| compound | system | functional | remark | dTS(N–H), reacting atoms [Å] | dTS(O–H), reacting atoms [Å] |
|---|---|---|---|---|---|
| amorphous HfO2 with 6.7 OH per nm² | reaction Hf(NMe2)4 → HfC8H24N4(H)* (in which the surface's O-H bond parts, with what it took from the surface in brackets; Hf(NMe2)4 = tetrakis(dimethylamido)hafnium) at a full inhibitor layer of ethanol (bound by EtOH + OH* → C2H5O* + H2O; 5.9 per nm²), less one molecule per cell,, 1.19 nm² cell | r2SCAN+rVV10 | one patch of a glass that a learned potential made | 1.23 | 1.25 |